1. IGZO (InGaZnO4) (No. 10), Sn–Zn complex (Sn_In–Zn_Ga), Ga and Zn ordered in rows, charge 0, on the In site with 6 O at 2.17 to 2.23 Å, atom: Zn with 5 O at 1.97 to 2.29 Å, part of the defect: PBEsol ΔSCF on r2SCAN geometries (remark: such values missed their lab check, which had only other elements) Zn 2p BE shift vs. pristine crystal -0.24 eV